Relaxed structures from a DFT study of interstitial Mn in YAl3N4 (Cm)

They can include metastable forms and reference structures, such as a clean host or a free molecule. Learned potentials proposed many of the starting structures, and made any amorphous part.

A periodic cell (Al27MnN36Y9, charge +3, atomic moments summing to 1.9 μB), relaxed in r2SCAN with forces of up to 0.27 eV/Å left:
73
Lattice="0 -9.8123 0 9.1326 0 5.0285 -8.6343 -4.9061 5.0669" pbc="T T T"
Y -0.001 -6.588 0.035
Y 0.001 -3.229 0.036
N 0.133 -4.909 1.322
N 0.195 -8.279 1.44
N 0.193 -1.535 1.442
N 2.712 -9.813 1.53
Al 2.047 -8.02 2.059
Al 1.845 -4.907 2.072
Al 2.046 -1.793 2.061
Al -1.438 -8.096 2.43
Al -1.368 -4.908 2.436
Al -1.441 -1.719 2.431
Mn 0.609 -9.813 2.578
N -1.104 -9.814 3.405
N 4.663 -8.154 3.407
N -1.231 -6.536 3.428
N -1.233 -3.279 3.427
N 4.662 -1.661 3.407
N 4.731 -4.908 3.459
N 1.259 -11.35 3.923
N -4.628 -9.811 3.944
N 1.258 -8.275 3.922
N 1.275 -4.906 3.935
N 7.209 -6.559 3.972
N -4.661 -6.538 3.977
N -4.662 -3.273 3.978
N 7.21 -3.252 3.974
Al 6.285 -8.168 4.441
Al -5.55 -4.906 4.42
Al 6.284 -1.644 4.441
Al -5.52 -11.436 4.457
Al -5.519 -8.187 4.457
Al 0.361 -6.527 4.465
Al 6.329 -4.906 4.494
Al 0.36 -3.287 4.464
Al 0.449 -9.813 4.829
Y -2.69 -9.813 5.014
Y 3.209 -4.911 5.045
Y -2.734 -13.083 5.062
Y 3.211 -8.166 5.056
Y -2.734 -6.546 5.062
Y 3.21 -1.646 5.058
N -2.555 -11.417 6.383
N 3.314 -9.813 6.39
N -2.556 -8.211 6.384
N 3.338 -6.547 6.391
N -2.604 -4.908 6.391
N 3.337 -3.269 6.391
N -5.778 -11.383 6.498
N -5.778 -8.243 6.499
N 6.006 -8.179 6.495
N 0.085 -6.555 6.491
N 6.009 -4.905 6.509
N 0.085 -3.259 6.49
N 6.005 -1.633 6.495
N 0.095 -9.812 6.645
Al 5.025 -9.812 7.114
Al 5.033 -6.522 7.135
Al -0.889 -4.907 7.104
Al 5.031 -3.29 7.136
Al -0.882 -11.462 7.183
Al -0.882 -8.163 7.184
Al -4.004 -11.402 7.517
Al -4.004 -8.226 7.518
Al 1.855 -6.554 7.483
Al 1.853 -3.262 7.484
Al 1.885 -9.814 7.574
Al -4.028 -4.907 7.55
N 1.972 -11.459 8.518
N 1.974 -8.169 8.518
N 1.966 -4.908 8.454
N -1.494 -4.905 8.98
Y 0.442 -4.907 9.971

A periodic cell (Al27MnN36Y9, charge +3, atomic moments summing to 3.7 μB), relaxed in r2SCAN with forces of up to 0.30 eV/Å left:
73
Lattice="0 -9.8123 0 9.1326 0 5.0285 -8.6343 -4.9061 5.0669" pbc="T T T"
Y 0 -6.602 0.075
Y 0.001 -3.218 0.074
N 0.148 -4.909 1.321
N 0.197 -8.359 1.435
N 0.197 -1.463 1.433
Al 2.112 -8.113 2.008
Al 2.114 -1.704 2.002
Al 1.859 -4.908 2.073
Al -1.366 -4.907 2.426
Al -1.479 -8.138 2.457
Al -1.48 -1.676 2.457
Mn 0.528 -9.818 2.637
N 4.658 -8.173 3.41
N -1.215 -6.545 3.393
N 4.735 -4.908 3.449
N -1.217 -3.269 3.392
N 4.657 -1.641 3.411
N -1.263 -9.812 3.52
N 1.23 -11.304 3.931
N -4.691 -9.812 3.937
N 1.232 -8.315 3.934
N -4.639 -6.55 3.948
N 1.281 -4.906 3.93
N -4.64 -3.262 3.948
N 7.215 -6.571 3.999
N 7.214 -3.238 4
Al -5.533 -11.455 4.446
Al -5.532 -8.17 4.444
Al 6.276 -8.175 4.448
Al 0.368 -6.535 4.446
Al -5.505 -4.907 4.423
Al 0.366 -3.279 4.445
Al 6.274 -1.635 4.449
Al 6.336 -4.906 4.495
Al 0.377 -9.808 4.918
Y -2.714 -13.071 5.042
Y 3.188 -11.438 5.048
Y -2.713 -6.557 5.041
Y 3.215 -4.908 5.041
Y -2.816 -9.814 5.1
Y 3.194 -8.189 5.05
N -2.546 -11.45 6.415
N 3.294 -9.815 6.402
N -2.547 -8.177 6.415
N 3.345 -6.559 6.37
N -2.556 -4.908 6.352
N 3.343 -3.255 6.37
N -5.781 -11.404 6.5
N -5.779 -8.225 6.498
N 5.996 -8.19 6.485
N 0.107 -6.558 6.484
N -5.728 -4.908 6.48
N 6.01 -4.905 6.5
N 0.107 -3.255 6.482
N 5.996 -1.621 6.485
N 0.085 -9.811 6.721
Al 5.01 -9.812 7.124
Al 5.038 -6.532 7.119
Al -0.867 -4.906 7.068
Al 5.036 -3.278 7.119
Al -0.878 -11.475 7.211
Al -0.879 -8.148 7.212
Al -4.003 -11.426 7.535
Al -4.003 -8.201 7.536
Al 1.87 -6.554 7.473
Al -3.977 -4.906 7.51
Al 1.869 -3.261 7.473
Al 1.885 -9.814 7.607
N 2.005 -4.907 8.44
N 1.951 -11.479 8.534
N 1.951 -8.149 8.533
N -1.502 -4.904 8.952
Y 0.435 -4.91 9.896

A periodic cell (Al27MnN36Y9, charge +1), relaxed in r2SCAN with forces of up to 0.21 eV/Å left:
73
Lattice="0 -9.8123 0 9.1326 0 5.0285 -8.6343 -4.9061 5.0669" pbc="T T T"
Y 0.005 -9.783 0.005
Y 0.006 -3.332 0.005
N 0.156 -1.651 1.311
N 0.216 -8.146 1.377
N 0.214 -4.969 1.377
Al 2.006 -8.323 2.021
Al 2.005 -4.787 2.022
Al 1.856 -1.65 2.067
Al -1.36 -8.219 2.429
Al -1.362 -4.894 2.431
Al -1.34 -1.65 2.418
Mn 0.649 -6.556 2.507
N -1.216 -9.835 3.402
N 4.687 -8.205 3.397
N 4.686 -4.912 3.397
N -1.215 -3.278 3.402
N 4.729 -1.653 3.436
N -1.142 -6.557 3.456
N -4.636 -9.827 3.949
N 1.244 -8.141 3.948
N -4.638 -6.556 3.925
N 1.246 -4.968 3.945
N 1.286 -1.648 3.934
N -4.637 -3.283 3.951
Al -5.537 -11.462 4.44
Al 0.38 -9.825 4.446
Al -5.512 -8.188 4.44
Al 6.307 -8.196 4.434
Al -5.511 -4.925 4.441
Al 6.307 -4.917 4.433
Al 0.381 -3.285 4.445
Al 6.33 -1.65 4.467
Al 0.379 -6.555 4.746
Y -2.704 -9.819 5.03
Y 3.194 -8.193 5.015
Y -2.701 -6.553 5.005
Y 3.194 -4.92 5.015
Y -2.705 -3.305 5.029
Y 3.216 -1.651 5.029
N -2.586 -11.466 6.362
N 3.356 -9.817 6.369
N -2.55 -8.175 6.377
N 3.343 -6.557 6.366
N -2.55 -4.942 6.379
N 3.357 -3.297 6.37
N -5.845 -11.462 6.509
N 0.096 -9.828 6.492
N 6.035 -8.183 6.483
N -5.758 -8.132 6.49
N -5.758 -4.98 6.491
N 6.035 -4.928 6.482
N 0.096 -3.286 6.491
N 6.022 -1.65 6.485
N 0.11 -6.557 6.624
Al -0.88 -11.463 7.1
Al 5.059 -9.828 7.11
Al 5.054 -6.556 7.098
Al 5.059 -3.283 7.111
Al -0.868 -8.207 7.157
Al -0.868 -4.907 7.157
Al -4.034 -11.465 7.502
Al 1.871 -9.824 7.474
Al -4.004 -8.166 7.506
Al 1.901 -6.559 7.534
Al -4.004 -4.952 7.506
Al 1.872 -3.292 7.475
N 1.996 -11.464 8.438
N 1.993 -8.202 8.486
N 1.995 -4.915 8.487
N -1.487 -11.462 8.959
N -1.43 -8.199 9.011
N -1.429 -4.913 9.011
Y 0.453 -11.463 9.987

A periodic cell (Al27MnN36Y9, charge +1, atomic moments summing to 1.8 μB), relaxed in r2SCAN with forces of up to 0.21 eV/Å left:
73
Lattice="0 -9.8123 0 9.1326 0 5.0285 -8.6343 -4.9061 5.0669" pbc="T T T"
Y 0.003 -9.781 0.027
Y 0.002 -3.334 0.028
N 0.16 -1.651 1.312
N 0.192 -8.102 1.383
N 0.19 -5.014 1.383
Al 2.03 -8.222 1.984
Al 2.028 -4.892 1.987
Al 1.863 -1.65 2.061
Al -1.34 -1.65 2.417
Al -1.402 -8.217 2.456
Al -1.403 -4.896 2.456
Mn 0.533 -6.557 2.563
N -1.212 -9.836 3.397
N 4.693 -8.188 3.403
N 4.693 -4.928 3.401
N -1.212 -3.276 3.397
N 4.729 -1.651 3.425
N -1.275 -6.555 3.53
N -4.618 -9.806 3.916
N 1.223 -8.108 3.949
N -4.684 -6.556 3.92
N -4.616 -3.304 3.916
N 1.293 -1.65 3.927
N 1.224 -5.001 3.953
Al -5.476 -11.463 4.4
Al 0.383 -9.824 4.441
Al -5.524 -8.199 4.435
Al 6.309 -8.186 4.444
Al -5.524 -4.914 4.434
Al 6.31 -4.927 4.443
Al 0.382 -3.288 4.441
Al 6.336 -1.651 4.464
Al 0.353 -6.554 4.796
Y -2.703 -9.818 5.029
Y 3.182 -8.178 5.005
Y 3.186 -4.938 5.006
Y -2.702 -3.297 5.03
Y 3.22 -1.651 5.027
Y -2.809 -6.559 5.078
N -2.518 -11.464 6.348
N 3.363 -9.803 6.344
N 3.362 -3.311 6.344
N -5.67 -11.464 6.404
N -2.547 -8.2 6.401
N 3.329 -6.559 6.371
N -2.546 -4.916 6.4
N 0.118 -9.818 6.494
N -5.778 -8.171 6.495
N 6.03 -8.179 6.478
N -5.776 -4.943 6.494
N 6.028 -4.933 6.479
N 0.119 -3.297 6.493
N 6.024 -1.65 6.474
N 0.1 -6.556 6.653
Al -0.839 -11.464 7.091
Al 5.063 -9.82 7.09
Al 5.043 -6.557 7.103
Al 5.062 -3.292 7.09
Al -0.867 -8.21 7.176
Al -0.868 -4.903 7.178
Al -3.971 -11.464 7.475
Al 1.889 -9.817 7.46
Al -4.01 -8.184 7.516
Al -4.009 -4.93 7.516
Al 1.888 -3.296 7.461
Al 1.898 -6.557 7.553
N 2.039 -11.462 8.412
N 1.979 -8.211 8.493
N 1.98 -4.904 8.492
N -1.46 -11.463 8.961
N -1.427 -8.208 9.028
N -1.428 -4.905 9.029
Y 0.498 -11.465 9.945

A periodic cell (Al27MnN36Y9, charge +1, atomic moments summing to 3.7 μB), relaxed in r2SCAN with forces of up to 0.20 eV/Å left:
73
Lattice="0 -9.8123 0 9.1326 0 5.0285 -8.6343 -4.9061 5.0669" pbc="T T T"
Y 0.068 -6.544 0.089
N -0.06 -8.276 1.329
N -0.063 -4.815 1.331
N 0.098 -1.641 1.419
Al 1.63 -8.267 2.062
Al 1.622 -4.82 2.068
Al 1.804 -1.638 2.145
Mn 3.663 -6.502 2.352
Al -1.386 -11.45 2.532
Al -1.439 -8.201 2.524
Al -1.442 -4.888 2.527
N 4.852 -8.078 3.394
N 4.85 -5.019 3.398
N -1.327 -9.807 3.543
N -1.251 -6.545 3.452
N -1.334 -3.279 3.544
N 4.669 -1.64 3.459
N 1.223 -8.185 3.93
N 1.213 -4.897 3.935
N -4.74 -13.063 3.957
N 1.205 -11.449 4
N -4.738 -9.841 3.959
N -4.649 -6.546 4.002
N 7.178 -3.253 3.971
N 7.181 -0.029 3.972
N 7.198 -6.547 4.125
Al -5.668 -11.451 4.366
Al 0.333 -9.793 4.504
Al -5.548 -8.174 4.508
Al 0.358 -6.544 4.469
Al -5.546 -4.918 4.506
Al 0.328 -3.292 4.506
Al 6.281 -1.64 4.504
Al 6.387 -8.276 4.685
Al 6.386 -4.819 4.684
Y 3.204 -8.167 4.952
Y 3.196 -4.92 4.961
Y 3.14 -11.448 5.078
Y -2.707 -6.546 5.077
Y -2.832 -12.997 5.166
Y -2.827 -9.91 5.164
N -6.4 -11.457 6.202
N 3.394 -9.763 6.338
N 3.31 -6.545 6.333
N 3.394 -3.319 6.336
N -1.934 -11.454 6.372
N -2.572 -8.21 6.407
N -2.57 -4.884 6.406
N 0.265 -9.685 6.498
N 0.074 -6.546 6.523
N 0.268 -3.407 6.5
N 6.003 -1.638 6.535
N -5.86 -8.194 6.576
N 5.963 -8.184 6.577
N -5.857 -4.896 6.575
N 5.963 -4.905 6.576
Al -0.239 -11.453 7.069
Al -0.855 -8.183 7.138
Al -0.854 -4.909 7.139
Al 5.041 -9.821 7.155
Al 4.988 -6.544 7.16
Al 5.041 -3.267 7.156
Al 1.943 -9.706 7.466
Al -4.038 -8.187 7.526
Al 1.854 -6.546 7.476
Al -4.037 -4.904 7.526
Al 1.945 -3.382 7.466
Al -2.738 -11.459 7.936
N 1.805 -11.451 8.285
N 2.007 -8.144 8.506
N 2.008 -4.948 8.504
Y 0.476 -8.116 10.08
Y 0.479 -4.977 10.08

A periodic cell (Al27MnN36Y9, charge +5, atomic moments summing to 1.9 μB), relaxed in r2SCAN with forces of up to 0.11 eV/Å left:
73
Lattice="0 -9.8123 0 9.1326 0 5.0285 -8.6343 -4.9061 5.0669" pbc="T T T"
Y 0.12 -3.234 0.099
N -0.558 -8.396 1.059
N 2.284 -9.686 1.28
N 0.11 -4.911 1.351
N 0.203 -1.44 1.422
Al 1.801 -4.907 2.12
Al 1.915 -1.749 2.144
Al 0.631 -9.263 2.274
Al -1.324 -4.922 2.502
Al -1.318 -1.608 2.493
Al -1.603 -8.109 2.583
N 4.464 -8.139 2.703
N -1.228 -3.247 3.427
N 4.764 -1.638 3.436
N -1.063 -9.76 3.453
N -1.238 -6.541 3.486
N 4.883 -4.915 3.515
N -4.623 -9.809 3.939
N 1.201 -8.312 3.866
N 1.297 -4.95 3.942
N 6.903 -9.742 4.01
N 7.159 -6.605 3.995
N -4.703 -6.5 3.967
N 1.327 -1.624 3.966
Al -5.602 -11.333 4.351
Al 0.416 -6.629 4.408
Al -5.7 -4.991 4.429
Al 0.433 -3.278 4.404
Al -5.51 -8.176 4.469
Al 6.461 -4.836 4.599
Al 6.311 -1.7 4.564
N -4.899 -13.09 4.66
Al 0.443 -9.853 4.715
Y 3.27 -8.185 4.723
Y 3.251 -4.863 5.028
Y -2.686 -13.059 5.108
Y -8.433 -11.504 5.147
Y -2.662 -9.832 5.054
Al 6.877 -8.184 5.079
Y -2.766 -6.54 5.082
Y 3.251 -1.662 5.072
N -6.171 -11.401 6.244
N 3.349 -9.721 6.242
N 3.37 -6.611 6.2
N -2.252 -4.91 6.323
N -2.201 -11.434 6.362
N -2.517 -8.204 6.409
N 0.33 -3.268 6.404
Mn -5.45 -12.995 6.485
N 6.089 -11.401 6.537
N -5.799 -8.212 6.546
N 0.215 -6.623 6.452
N 6.098 -4.935 6.536
N 3.572 -3.272 6.519
N 0.189 -9.776 6.59
N 5.886 -8.136 6.68
Al -0.516 -4.92 6.786
Al 5.316 -3.273 6.876
Al -0.534 -11.474 7.121
Al 4.983 -9.773 7.114
Al 4.967 -6.514 7.134
Al -0.811 -8.167 7.168
Al 1.925 -9.73 7.444
Al 1.945 -6.631 7.368
Al 1.981 -3.269 7.443
Al -3.976 -8.216 7.533
Al -3.113 -11.427 7.901
Al -3.178 -4.906 7.86
N 1.959 -11.42 8.346
N 1.974 -4.936 8.303
N 2.023 -8.161 8.498
N -1.307 -8.112 9.09
Y 0.374 -5.122 9.753

A periodic cell (Al27MnN36Y9, charge +7), relaxed in r2SCAN with forces of up to 0.15 eV/Å left:
73
Lattice="0 -9.8123 0 9.1326 0 5.0285 -8.6343 -4.9061 5.0669" pbc="T T T"
Y 0.116 -3.254 0.12
N -0.543 -8.418 1.024
N 2.323 -9.628 1.389
N 0.165 -4.939 1.387
N 0.257 -1.432 1.441
N 2.345 -6.74 1.665
Al 1.799 -4.851 2.237
Al 1.912 -1.798 2.211
Al 0.61 -9.256 2.304
Al -1.293 -11.379 2.484
N 4.484 -8.13 2.547
Al -1.319 -4.932 2.496
Al -1.593 -8.083 2.552
N -1.079 -9.736 3.448
N -1.292 -3.232 3.397
N 4.705 -1.639 3.448
Al -5.501 -11.532 3.535
N -1.222 -6.528 3.473
N 4.818 -4.926 3.567
N -4.65 -9.878 3.803
N 6.907 -9.714 3.899
N 1.17 -8.295 3.917
N 1.313 -11.439 4.019
N 7.19 -6.562 3.98
N -4.702 -6.509 3.955
N 1.337 -4.911 4.045
Al -5.523 -8.226 4.431
Al -5.67 -4.991 4.405
Al 0.388 -3.267 4.442
Al 0.406 -6.601 4.454
Al 6.303 -1.679 4.515
Y 3.258 -8.077 4.644
Al 6.466 -4.83 4.592
N -5.005 -12.982 4.716
Al 0.411 -9.824 4.738
Y -2.716 -9.857 5.02
Al 6.912 -8.151 5.019
Y -2.744 -13.037 5.119
Y 3.236 -11.428 5.138
Y -2.757 -6.577 5.055
Y -8.333 -11.529 5.172
Y 3.282 -4.714 5.191
N 3.334 -9.624 6.187
N 3.341 -6.54 6.197
N -2.329 -4.919 6.272
N -2.182 -11.43 6.364
N -2.568 -8.24 6.408
N 0.279 -3.285 6.413
Mn -5.476 -13 6.454
N 6.158 -11.317 6.456
N 0.16 -6.589 6.494
N 6.095 -4.915 6.503
N 0.147 -9.73 6.588
N -5.805 -8.247 6.559
N 5.909 -8.071 6.615
Al -0.621 -4.911 6.85
Al 5.498 -3.207 6.875
N 3.685 -3.007 6.926
Al 5.023 -9.678 7.009
Al 4.97 -6.492 7.111
Al -0.506 -11.432 7.166
Al -0.855 -8.159 7.166
Al 1.867 -9.637 7.396
Al 1.905 -6.612 7.369
Al -4.017 -8.234 7.533
Al 1.851 -3.274 7.473
Al -3.233 -4.941 7.817
Al -3.095 -11.377 7.897
N 1.806 -11.367 8.247
N 1.975 -4.911 8.342
N 2.001 -8.127 8.5
N -1.32 -8.098 9.089
Y 0.332 -5.181 9.747

A periodic cell (Al27MnN36Y9, charge +2, atomic moments summing to 1 μB), relaxed in r2SCAN with forces of up to 0.15 eV/Å left:
73
Lattice="0 -9.8123 0 9.1326 0 5.0285 -8.6343 -4.9061 5.0669" pbc="T T T"
Y -0.001 -6.579 0.032
Y -0.001 -3.207 0.032
N 0.144 -4.893 1.322
N 0.195 -8.245 1.408
N 0.196 -1.542 1.408
Al 2.015 -8.021 2.045
Al 2.016 -1.764 2.044
Al 1.849 -4.893 2.079
Al -1.401 -8.113 2.444
Al -1.353 -4.894 2.435
Al -1.4 -1.675 2.444
Mn 0.652 -9.799 2.547
N -1.116 -9.8 3.438
N 4.679 -8.152 3.411
N -1.22 -6.522 3.421
N -1.22 -3.266 3.421
N 4.679 -1.639 3.412
N 4.727 -4.895 3.453
N 1.249 -11.362 3.943
N -4.636 -9.798 3.947
N 1.249 -8.235 3.944
N 1.279 -4.892 3.944
N -4.65 -13.071 3.972
N -4.65 -6.524 3.972
N 7.207 -6.541 3.967
N 7.206 -3.244 3.967
Al 6.297 -8.159 4.447
Al -5.543 -4.892 4.444
Al 6.298 -1.626 4.447
Al -5.519 -11.429 4.458
Al -5.519 -8.169 4.458
Al 0.374 -6.524 4.463
Al 6.326 -4.893 4.487
Al 0.374 -3.261 4.463
Al 0.408 -9.798 4.798
Y -2.716 -13.063 5.05
Y 3.2 -11.434 5.04
Y -2.692 -9.801 5.01
Y 3.202 -8.165 5.04
Y -2.716 -6.539 5.049
Y 3.21 -4.892 5.044
N -2.557 -11.409 6.387
N 3.325 -9.8 6.389
N -2.556 -8.192 6.387
N 3.346 -6.537 6.386
N -2.595 -4.895 6.382
N 3.347 -3.248 6.387
N -5.773 -11.373 6.504
N -5.773 -8.224 6.504
N 6.015 -8.167 6.499
N 0.091 -6.535 6.498
N 6.014 -4.893 6.505
N 0.09 -3.251 6.499
N 6.016 -1.617 6.499
N 0.095 -9.799 6.643
N -5.877 -4.893 6.557
Al 5.036 -9.799 7.116
Al 5.044 -6.518 7.132
Al -0.885 -4.893 7.104
Al 5.045 -3.266 7.132
Al -0.88 -11.451 7.178
Al -0.879 -8.147 7.178
Al -4.007 -11.403 7.52
Al -4.006 -8.2 7.52
Al 1.863 -6.539 7.485
Al -4.032 -4.895 7.531
Al 1.863 -3.249 7.485
Al 1.889 -9.8 7.561
N 1.988 -4.894 8.448
N 1.978 -11.445 8.511
N 1.979 -8.156 8.511
N -1.484 -4.892 8.974
Y 0.458 -4.894 9.976

A periodic cell (Al27MnN36Y9, charge +2, atomic moments summing to 2.8 μB), relaxed in r2SCAN with forces of up to 0.26 eV/Å left:
73
Lattice="0 -9.8123 0 9.1326 0 5.0285 -8.6343 -4.9061 5.0669" pbc="T T T"
Y -0.002 -3.223 0.049
Y -0.004 -6.596 0.05
N 0.143 -4.909 1.326
N 0.184 -8.282 1.438
N 0.183 -1.537 1.438
Al 2.051 -8.11 2.018
Al 2.05 -1.705 2.017
Al 1.851 -4.907 2.074
Al -1.361 -4.908 2.434
Al -1.462 -8.124 2.456
Al -1.464 -1.691 2.455
Mn 0.499 -9.815 2.623
N 4.676 -8.175 3.415
N -1.229 -6.535 3.417
N 4.726 -4.907 3.446
N -1.231 -3.28 3.416
N 4.675 -1.638 3.416
N -1.29 -9.814 3.501
N 1.239 -11.347 3.939
N -4.686 -9.812 3.937
N 1.24 -8.276 3.94
N -4.636 -6.551 3.947
N 1.278 -4.906 3.936
N -4.637 -3.261 3.948
N 7.206 -6.56 3.983
N 7.206 -3.251 3.983
Al -5.532 -11.454 4.45
Al -5.531 -8.171 4.449
Al -5.505 -4.907 4.432
Al 0.367 -3.275 4.449
Al 6.293 -8.178 4.451
Al 0.369 -6.538 4.45
Al 6.33 -4.906 4.487
Al 6.293 -1.633 4.451
Al 0.394 -9.812 4.847
Y 3.191 -11.442 5.04
Y 3.194 -8.185 5.042
Y 3.208 -4.908 5.039
Y -2.719 -13.077 5.056
Y -2.806 -9.813 5.091
Y -2.718 -6.548 5.056
N -2.55 -11.447 6.413
N 3.31 -9.815 6.391
N -2.55 -8.178 6.413
N 3.343 -6.555 6.37
N -2.545 -4.907 6.377
N 3.342 -3.259 6.371
N -5.781 -11.411 6.502
N -5.78 -8.216 6.502
N 5.999 -8.182 6.486
N 0.106 -6.556 6.496
N -5.728 -4.908 6.469
N 6.011 -4.906 6.497
N 0.106 -3.257 6.495
N 5.998 -1.631 6.485
N 0.095 -9.812 6.674
Al 5.023 -9.812 7.12
Al 5.038 -6.533 7.117
Al -0.855 -4.906 7.102
Al 5.037 -3.279 7.118
Al -0.875 -11.467 7.196
Al -0.875 -8.156 7.196
Al -4.01 -11.43 7.532
Al -4.009 -8.196 7.533
Al 1.869 -6.55 7.48
Al -3.994 -4.907 7.506
Al 1.868 -3.264 7.481
Al 1.891 -9.814 7.585
N 2.006 -4.907 8.449
N 1.964 -11.47 8.519
N 1.965 -8.157 8.518
N -1.469 -4.904 8.982
Y 0.472 -4.911 9.974

A periodic cell (Al27MnN36Y9, charge +4, atomic moments summing to 2.8 μB), relaxed in r2SCAN with forces of up to 0.10 eV/Å left:
73
Lattice="0 -9.8123 0 9.1326 0 5.0285 -8.6343 -4.9061 5.0669" pbc="T T T"
Y 0.015 -6.61 0.066
Y 0.017 -3.203 0.067
N 0.139 -4.907 1.313
N 2.745 -9.812 1.533
N 0.202 -8.35 1.451
N 0.202 -1.465 1.453
Al 2.118 -8.046 2.06
Al 1.849 -4.907 2.075
Al 2.121 -1.767 2.061
Al -1.472 -8.1 2.417
Al -1.371 -4.907 2.423
Al -1.472 -1.715 2.418
Mn 0.579 -9.814 2.585
N -1.1 -9.814 3.405
N 4.649 -8.152 3.398
N -1.221 -6.547 3.401
N -1.22 -3.268 3.401
N 4.65 -1.664 3.399
N 4.742 -4.908 3.461
N 1.251 -11.304 3.917
N 1.25 -8.318 3.917
N 1.271 -4.906 3.93
N -4.629 -9.812 3.954
N 7.224 -6.568 3.991
N -4.665 -6.536 3.974
N -4.665 -3.275 3.975
N 7.226 -3.242 3.991
Al 6.273 -8.162 4.433
Al -5.552 -4.906 4.411
Al 6.273 -1.65 4.434
Al -5.519 -11.441 4.457
Al -5.519 -8.184 4.456
Al 0.356 -6.525 4.46
Al 6.338 -4.905 4.502
Al 0.357 -3.288 4.46
Al 0.478 -9.811 4.913
Y -2.73 -13.069 5.044
Y -2.682 -9.814 5.021
Y -2.73 -6.559 5.044
Y 3.211 -4.905 5.04
Y 3.211 -11.45 5.061
Y 3.211 -8.178 5.061
N -2.551 -11.419 6.388
N 3.292 -9.814 6.405
N -2.551 -8.21 6.389
N 3.333 -6.547 6.388
N -2.605 -4.909 6.36
N 3.333 -3.268 6.39
N -5.781 -11.38 6.5
N -5.781 -8.244 6.499
N 5.988 -8.185 6.488
N 0.086 -6.557 6.478
N 6.008 -4.906 6.512
N 0.086 -3.256 6.478
N 5.988 -1.628 6.489
N 0.087 -9.813 6.693
Al 5.008 -9.812 7.124
Al 5.024 -6.516 7.135
Al -0.896 -4.907 7.066
Al 5.024 -3.295 7.137
Al -0.884 -11.472 7.201
Al -0.883 -8.153 7.2
Al -3.999 -11.398 7.519
Al -3.998 -8.231 7.52
Al 1.852 -6.558 7.478
Al 1.852 -3.259 7.479
Al 1.88 -9.815 7.605
Al -3.995 -4.908 7.552
N 1.964 -4.909 8.447
N 1.963 -11.468 8.533
N 1.963 -8.162 8.533
N -1.531 -4.905 8.943
Y 0.4 -4.909 9.906

A periodic cell (Al27MnN36Y9, charge +6, atomic moments summing to 1 μB), relaxed in r2SCAN with forces of up to 0.16 eV/Å left:
73
Lattice="0 -9.8123 0 9.1326 0 5.0285 -8.6343 -4.9061 5.0669" pbc="T T T"
Y 0.114 -3.251 0.106
N -0.542 -8.391 1.04
N 2.285 -9.657 1.294
N 0.146 -4.914 1.395
N 0.23 -1.453 1.43
N 2.33 -6.668 1.567
Al 1.801 -4.84 2.223
Al 1.921 -1.749 2.17
Al 0.651 -9.226 2.286
Al -1.297 -11.381 2.483
Al -1.331 -4.923 2.501
Al -1.592 -8.087 2.564
N 4.483 -8.138 2.642
N -1.294 -3.228 3.404
N -1.085 -9.739 3.45
N -1.235 -6.523 3.481
N 4.737 -1.635 3.458
Al -5.495 -11.57 3.579
N 4.82 -4.912 3.579
N -4.659 -9.891 3.809
N 6.949 -9.724 3.911
N 1.168 -8.289 3.904
N 1.316 -11.433 3.999
N 7.181 -6.564 3.986
N -4.716 -6.515 3.953
N 1.334 -4.907 4.036
Al -5.524 -8.226 4.424
Al -5.7 -4.984 4.432
Al 0.392 -3.26 4.43
Al 0.4 -6.594 4.451
Al 6.329 -1.683 4.523
Al 6.463 -4.83 4.595
N -4.967 -13.032 4.698
Al 0.408 -9.831 4.721
Y 3.245 -8.086 4.665
Y -2.728 -9.857 5.023
Al 6.923 -8.151 5.028
Y -2.726 -13.045 5.133
Y 3.241 -11.433 5.116
Y -2.776 -6.567 5.066
Y -8.316 -11.509 5.189
Y 3.276 -4.726 5.192
N 3.334 -9.645 6.191
N 3.347 -6.548 6.197
N -2.316 -4.925 6.294
N -2.209 -11.419 6.379
N -2.567 -8.238 6.404
N 0.268 -3.278 6.403
Mn -5.448 -12.957 6.498
N 6.151 -11.329 6.463
N 0.165 -6.603 6.476
N 6.088 -4.916 6.511
N 0.151 -9.741 6.577
N -5.8 -8.229 6.556
N 5.908 -8.084 6.621
Al -0.607 -4.92 6.867
Al 5.474 -3.213 6.886
N 3.666 -3.011 6.891
Al 5.016 -9.696 7.017
Al 4.965 -6.501 7.122
Al -0.528 -11.433 7.164
Al -0.851 -8.165 7.156
Al 1.872 -9.661 7.399
Al 1.905 -6.615 7.362
Al -4.009 -8.226 7.542
Al 1.847 -3.277 7.458
Al -3.214 -4.925 7.84
Al -3.115 -11.383 7.918
N 1.814 -11.383 8.258
N 1.968 -4.925 8.295
N 2.001 -8.139 8.488
N -1.316 -8.11 9.08
Y 0.383 -5.143 9.769
